Computed values

We ran r2SCAN meta-GGA on titanium at the [1-10] tilt Σ11 (332) symmetric coincidence-site-lattice grain boundary in FCC Cu (substituting on the most open Cu site, one solute atom per 1.20 nm²) (remark: this method missed its lab check) and found that its solute segregation energy, referenced to a substitutional site in bulk Cu (negative values favour segregation) is -0.31 eV.